Calculated properties

We ran HISS on interstitial H near the HfO₂/InAs(001) interface, the InAs being In-terminated (0.8 Å into the amorphous HfO2 from interface 1, the upper cation-terminated (001) face of InAs against HfO2, bonded to 1 O at charge +1, bonded to 1 Hf + 1 In at charge -1) (remark: one site in one model; shallow levels aren't counted) and found that its charge state stable throughout the band gap of InAs is 1 e.